DFT results

Sc2CuAl (space group P4/mmm), point defect V_Al[0], 32-atom simulation cell by r2SCAN → mean density of states in a window of roughly ±0.4 eV centred on EF 0.719 states/eV per atom
Sc2Ga2Al (space group P4/mbm), point defect V_Ga[0], 30-atom simulation cell by MS-B86bl → mean density of states in a window of roughly ±0.4 eV centred on EF 0.468 states/eV per atom